Fm-3m YSb(100) on I4/mcm KN3(001)
functional: r2SCAN+rVV10
shortest distance across the interface: 2.63 Å
interface dipole: 0.856 eV

V(110) in contact with rock salt-structured SrO(110)
functional: r2SCAN+rVV10
remark: this method failed a lab check: a work of adhesion's change between two substrates
work of interfacial separation per unit area: 1.96 J/m^2
work of adhesion (capped at twice the metal surface energy): 1.96 J/m^2
Young contact angle θY: 109 deg